Computed values

PET-OMAD-S (machine-learned potential) run on cubic B4As3N (P-43m) finished: bulk modulus = 173 GPa
GGA-PBEsol run on tetragonal MoSiAs (P4/nmm) finished: bulk modulus = 178 GPa
DFT-LDA run on cubic AlCu2Sc (Fm-3m), on the lattice of ScCu2Ga finished: bulk modulus = 137 GPa
PET-OMAD-S (machine-learned potential) run on hcp yttrium finished: bulk modulus = 36 GPa [measured: bulk modulus 40.7 GPa]